Calculated properties

Q: What does HSE06-D3(BJ)//r2SCAN+rVV10 give for the reaction N-H* + HfCl4 → N-HfCl3* + HCl at a full inhibitor layer of butanethiol (bound by BuSH + NH2* → C4H9S* + NH3; 3.8 per nm²), less one molecule per cell, on aminated (001) surface of monoclinic HfO₂ with bridging NH₂ and OH densities of 3.8 and 3.8 nm⁻², respectively (1.06 nm² of surface per supercell) (remark: not checked against measurements; the slab has a lower form)?
A: The reaction energy between isolated reactants and isolated products is -0.48 eV.

Task: estimate the rev-vdW-DF2//r2SCAN+rVV10 result for the reaction C4H12NSi* → CH3* + C3H9NSi* at a full inhibitor layer of (dimethylamino)trimethylsilane (bound by SiMe3(NMe2) → SiC4H12N* + CH3*; 1.1 per nm²) on clean tungsten-terminated WC(0001) (0.88 nm² of surface per supercell) (remark: r2SCAN+rVV10 missed its lab check on layers' densities and losses; the products may lie far above their lowest places).
Answer: reaction energy to the adsorbed products -0.11 eV

Q: What does optB88-vdW//r2SCAN+rVV10 give for the reaction Ru(PhEt)* + H2 → RuH(PhEt)* + H* (with that H on an atom that held the fragment) on amorphous WO3 with 4.1 OH per nm² (a model of tungsten's native oxide), carrying the product of Ru(PhEt)(Et-chd) → Ru(PhEt)* + Et-chd (1.46 nm² of surface per supercell) (remark: not checked against measurements; its electronic state is in doubt; one patch of a glass that a learned potential made; the precursor's own reaction is doubtful)?
A: The adsorbed-product state energy with respect to the isolated reactants is -0.19 eV.

Task: estimate the optB88-vdW//r2SCAN+rVV10 result for the reaction HfCp(OMe)3 → Hf(OMe)3* + C5H5* (HfCp(OMe)3 = (cyclopentadienyl)trimethoxohafnium) on bare C54-phase TiSi₂(001) (1.57 nm² of surface per supercell) (remark: not checked against measurements; other bonds change too; the slab has a lower form).
Answer: adsorbed-product state energy with respect to the isolated reactants -3.19 eV

Task: estimate the ωB97M-V//r2SCAN+rVV10 result for the reaction [C4H9S]* + MoO2Cl2 → Cl* + [C4H9S]MoO2Cl* at a full inhibitor layer of butanethiol (bound by BuSH + OH* → C4H9S* + H2O; 3.0 per nm²) on hydroxylated monoclinic ZrO2(-111), with 4.5 bridging OH per nm² (1.33 nm² cell) (remark: not checked against measurements).
Answer: reaction energy between isolated reactants and isolated products 0.17 eV

Q: What does optB88-vdW//r2SCAN+rVV10 give for the reaction Ru(tmm)(CO)3 → C7H5O3Ru* + H* (by C-H scission, and then H2O leaves to the gas; Ru(tmm)(CO)3 = tricarbonyl(trimethylenemethane)ruthenium) at a full inhibitor layer of aniline (bound by aniline + OH* → C6H6N* + H2O; 3.6 per nm²) on wurtzite CoO(0001) with 5.7 bridging OH per nm² (a model of cobalt's native oxide) (1.40 nm² cell) (remark: not checked against measurements; other bonds change too; this method nearly closes the oxide's gap)?
A: The adsorbed-product state energy with respect to the isolated reactants is 0.59 eV.

Q: What does rev-vdW-DF2//r2SCAN+rVV10 give for the reaction O-H* + MoO2(acac)2 → O-MoO2(acac)* + Hacac (MoO2(acac)2 = bis(acetylacetonato)dioxomolybdenum) at a full inhibitor layer of (dimethylamino)trimethylsilane (bound by SiMe3(NMe2) + H* → SiC3H9* + C2H7N; 2.7 per nm²) on amorphous Al₂O₃ film surface with an areal OH density of 7.2/nm² (1.11 nm² of surface per supercell) (remark: not checked against measurements; one patch of a glass that a learned potential made; the slab has a lower form)?
A: The adsorbed-product state energy with respect to the isolated reactants is -0.37 eV and the reaction energy between isolated reactants and isolated products is -0.06 eV.

Task: estimate the r2SCAN+rVV10 result for the reaction GeCl4 → GeCl3* + Cl* (opening one of the surface's Si-Ge bonds) on Si0.5Ge0.5(100)-(2×1), with one Cl on each dimer atom (1.22 nm² cell) (remark: not checked against measurements; one random arrangement of the alloy).
Answer: adsorbed-product state energy with respect to the isolated reactants 0.75 eV

Task: estimate the rev-vdW-DF2//r2SCAN+rVV10 result for the reaction [C6H5N]H* + Hf(NMe2)4 → [C6H5N]Hf(NMe2)3* + HNMe2 (Hf(NMe2)4 = tetrakis(dimethylamido)hafnium) at a full inhibitor layer of aniline (bound by aniline → C6H6N* + H*; 1.4 per nm²) on dried amorphous SiO2, with strained, exposed Si and 1.4 free OH per nm² (1.45 nm² cell) (remark: not checked against measurements; one patch of a glass that a learned potential made; the slab has a lower form).
Answer: adsorbed-product state energy with respect to the isolated reactants -1.18 eV and reaction energy between isolated reactants and isolated products -0.49 eV

Q: What does r2SCAN+rVV10 give for the reaction Hf(OiPr)4 → Hf(OiPr)3* + OiPr* (Hf(OiPr)4 = tetraisopropoxohafnium) on Pt(111) (clean surface) (1.67 nm² of surface per supercell) (remark: not checked against measurements; its electronic state is in doubt)?
A: The adsorbed-product state energy with respect to the isolated reactants is -2.25 eV.

Q: What does rev-vdW-DF2//r2SCAN+rVV10 give for the reaction HfCl4 → HfCl3* + Cl* at a full inhibitor layer of butanethiol (bound by BuSH → C4H9S* + ½ H2; 5.9 per nm²) on Cu(100) (clean surface) (1.01 nm² of surface per supercell) (remark: not checked against measurements; includes a rearrangement of the surface; the inhibitors move aside, over an unknown barrier)?
A: The adsorbed-product state energy with respect to the isolated reactants is 1.16 eV.

Q: What does RPBE//r2SCAN+rVV10 give for the reaction C7H18NSi* + H2 → SiMe3(NEt2) + H* at a full inhibitor layer of (diethylamino)trimethylsilane (bound by SiMe3(NEt2) → SiC7H18N* + ½ H2; 1.9 per nm²) on Ru(0001) (clean surface) (1.57 nm² of surface per supercell) (remark: r2SCAN+rVV10 missed its lab check on layers' densities and losses; other bonds change too)?
A: The reaction energy between isolated reactants and isolated products is -2.17 eV and the desorption energy of the gaseous by-product is -1.57 eV.

Task: estimate the optB88-vdW//r2SCAN+rVV10 result for the reaction C5H5N* + H2O → C5H5NO + 2 H* at a full inhibitor layer of pyridine (bound by pyridine → C5H4N* + H*; 2.0 per nm²) on amorphous MoO₃, OH coverage 4.1 nm⁻² (native MoOx model) (1.46 nm² of surface per supercell) (remark: r2SCAN+rVV10 missed its lab check on layers' densities and losses; one patch of a glass that a learned potential made).
Answer: reaction energy from the separated reactants to the separated products, with the surface annealed 0.84 eV

Task: estimate the optB88-vdW//r2SCAN+rVV10 result for the reaction Mo(C6H6)(C6H6·H)* + H2 → MoH(C6H6)* + C6H6·H2 on O-Mo(C₆H₆)(C₆H₆·H)*-decorated amorphous Ta₂O₅ (4.7 OH per nm²), made by O-H* + Mo(C₆H₆)₂ → O-Mo(C₆H₆)(C₆H₆·H)* (1.27 nm² of surface per supercell) (remark: not checked against measurements; one patch of a glass that a learned potential made; the slab has a lower form).
Answer: adsorbed-product state energy with respect to the isolated reactants -0.51 eV, reaction energy between isolated reactants and isolated products 1.63 eV, reaction energy from the separated reactants to the separated products, with the surface annealed 1.30 eV and desorption energy of the gaseous by-product 2.14 eV

Q: What does optB88-vdW//r2SCAN+rVV10 give for the reaction Mo(cht)(CO)3 → Mo(cht)(CO)2* + CO* (Mo(cht)(CO)3 = tricarbonyl(cycloheptatriene)molybdenum) at a full inhibitor layer of aniline (bound by aniline → C6H6N* + ½ H2; 2.6 per nm²) on bare Mo(110) (1.54 nm² cell) (remark: not checked against measurements)?
A: The adsorbed-product state energy with respect to the isolated reactants is -0.36 eV.

Task: estimate the r2SCAN+rVV10 result for the reaction Ru(CO)3(chd·H)* + H2 → RuH(CO)3(chd·H)* + H* (with that H on an atom that held the fragment) on amorphous TiO2 with 4.1 OH per nm², carrying the product of O-H* + Ru(chd)(CO)3 → O-Ru(CO)3(chd·H)* (1.46 nm² of surface per supercell) (remark: not checked against measurements; one patch of a glass that a learned potential made).
Answer: adsorbed-product state energy with respect to the isolated reactants 0.12 eV

Q: What does r2SCAN+rVV10 give for the reaction AlMe2(OiPr) → AlMe(OiPr)* + Me* (AlMe2(OiPr) = isopropoxodimethylaluminium) on model Ru native oxide: disordered RuO₂ overlayer on Ru(0001), 3.8 OH per nm² (1.57 nm² of surface per supercell) (remark: not checked against measurements; a structure isn't fully relaxed; one patch of a glass that a learned potential made; the reference surface relaxed to a lower form)?
A: The adsorbed-product state energy with respect to the isolated reactants is -3.38 eV.

Task: estimate the rev-vdW-DF2//r2SCAN+rVV10 result for the reaction Hf(MeCp)2Me2 → Hf(MeCp)2Me* + Me* (Hf(MeCp)2Me2 = dimethylbis(methylcyclopentadienyl)hafnium) on bare (100) face of TiN (1.78 nm² of surface per supercell) (remark: not checked against measurements).
Answer: ΔE, separated reactants → adsorbed products, annealed surface -0.59 eV

Task: estimate the HSE06-D3(BJ)//r2SCAN+rVV10 result for the reaction Ru(EtCp)2 → Ru(EtCp)* + EtCp* (Ru(EtCp)2 = bis(ethylcyclopentadienyl)ruthenium) on hydroxylated hexagonal La₂O₃(0001) slab with a surface OH concentration of 10.0 nm⁻² (1.20 nm² of surface per supercell) (remark: not checked against measurements; the slab has a lower form; the surface has many forms, and lower ones may exist).
Answer: ΔE, separated reactants → adsorbed products, annealed surface 1.06 eV

Q: What does optB88-vdW//r2SCAN+rVV10 give for the reaction MoCl5 → MoCl4* + Cl* at a full inhibitor layer of aniline (bound by aniline → C6H6N* + H*; 3.6 per nm²), less one molecule per cell, on bare Si-Co-Si-terminated CoSi₂(111) surface (1.10 nm² of surface per supercell) (remark: not checked against measurements)?
A: The adsorbed-product state energy with respect to the isolated reactants is -2.75 eV.

Q: What does optB88-vdW//r2SCAN+rVV10 give for the reaction N-H* + HfCp(NMe2)3 → N-Hf(C5H5)(NMe2)2* + HNMe2 (HfCp(NMe2)3 = (cyclopentadienyl)tris(dimethylamido)hafnium) on AlN(0001) with 3/4 ML NH₂ and 1/4 ML NH₃ on the top-layer Al atoms (1.00 nm² of surface per supercell) (remark: not checked against measurements; the polar slab has an unscreened field)?
A: The reaction energy between isolated reactants and isolated products is -0.08 eV.

Q: What does HSE06-D3(BJ)//r2SCAN+rVV10 give for the reaction Ru(C5H5)(CO)2* + H2 → RuH(CO)2* + CpH on β-Si3N4(0001) with 6.0 OH and 6.0 NH per nm², carrying the product of O-H* + RuCpEt(CO)2 → O-Ru(C5H5)(CO)2* + C2H6 (1.50 nm² cell) (remark: not checked against measurements; the slab has a lower form)?
A: The adsorbed-product state energy with respect to the isolated reactants is 0.24 eV, the reaction energy between isolated reactants and isolated products is 1.48 eV, the reaction energy from the separated reactants to the separated products, with the surface annealed is 1.16 eV and the desorption energy of the gaseous by-product is 1.24 eV.

Q: What does optB88-vdW//r2SCAN+rVV10 give for the reaction Hf(MeCp)2Me2 → C14H19Hf* + H* (by C-H scission; Hf(MeCp)2Me2 = dimethylbis(methylcyclopentadienyl)hafnium) on Co(0001) (clean surface) (1.47 nm² of surface per supercell) (remark: not checked against measurements)?
A: The ΔE, separated reactants → adsorbed products, annealed surface is -1.30 eV.

Q: What does r2SCAN+rVV10 give for the reaction [C6H6N]* + MoO2Cl2 → Cl* + [C6H6N]MoO2Cl at a full inhibitor layer of aniline (bound by aniline + OH* → C6H6N* + H2O; 4.9 per nm²) on hydroxylated wurtzite ZnO(0001), with 5.6 bridging OH per nm² (1.44 nm² cell) (remark: not checked against measurements; other bonds change too; the polar slab has an unscreened field)?
A: The reaction energy between isolated reactants and isolated products is -0.61 eV.

Task: estimate the ωB97M-V//r2SCAN+rVV10 result for the reaction MoH2(C5H5)* + H2 → MoH3* + CpH on Si(100)-(2×1), with one H on each dimer atom, carrying the product of Si-H* + MoCp2H2 → Si-MoH2(C5H5)* + CpH (1.18 nm² of surface per supercell) (remark: not checked against measurements; the precursor's own reaction is doubtful).
Answer: adsorbed-product state energy with respect to the isolated reactants 0.14 eV, reaction energy between isolated reactants and isolated products 3.26 eV and desorption energy of the gaseous by-product 3.11 eV

Q: What does rev-vdW-DF2//r2SCAN+rVV10 give for the reaction Mo(NtBu)2(NMe2)2 → Mo(NtBu)(NMe2)2* + NtBu* (Mo(NtBu)2(NMe2)2 = bis(tert-butylimido)bis(dimethylamido)molybdenum) at a full inhibitor layer of aniline (bound by aniline → C6H6N* + ½ H2; 2.7 per nm²), less one molecule per cell, on W(110) (clean surface) (1.48 nm² of surface per supercell) (remark: not checked against measurements)?
A: The adsorbed-product state energy with respect to the isolated reactants is -1.33 eV.

Task: estimate the optB88-vdW//r2SCAN+rVV10 result for the reaction [C6H6N]* + HfCl4 → Cl* + [C6H6N]HfCl3 at a full inhibitor layer of aniline (bound by aniline → C6H6N* + ½ H2; 3.0 per nm²) on bare Rh(111) (0.99 nm² cell) (remark: not checked against measurements; its electronic state is in doubt; r2SCAN+rVV10's magnetism here may be an artefact).
Answer: adsorbed-product state energy with respect to the isolated reactants -1.56 eV

Task: estimate the rev-vdW-DF2//r2SCAN+rVV10 result for the reaction C2H3O2* → C2H3O* + O* at a full inhibitor layer of acetic acid (bound by AcOH → C2H3O2* + ½ H2; 5.2 per nm²) on distorted bare cubic TaN(100) surface (1.54 nm² of surface per supercell) (remark: r2SCAN+rVV10 missed its lab check on layers' densities and losses; the ideal slab's distortion is peculiar to this cell; the products may lie far above their lowest places).
Answer: reaction energy to the adsorbed products 1.76 eV